First-principles data

Crystal & Symmetry & Case & Theory & Result \\
\hline
face-centered cubic Pt & - & +3% uniaxial deformation along [111], cell otherwise fixed & PET-MAD-S 1.6 (machine-learned potential) & E$_{strain}$ 10.53 meV/atom; uniaxial normal stress (compression negative) 6.991 GPa \\
Cu3AlGa2S6 & C2/m & - & r2SCAN & mean atomic volume 19.0 Å^3/atom \\